First-principles data

r²SCAN run on CdBeSeTe (P3m1, No. 156) finished: minimum optical phonon frequency ω_min at the Γ point (imaginary modes negative) = 23.00 cm⁻¹
GGA-PBEsol run on γ-MoC (P-6m2, No. 187) finished: minimum optical phonon frequency ω_min at the Γ point (imaginary modes negative) = 547.4 cm⁻¹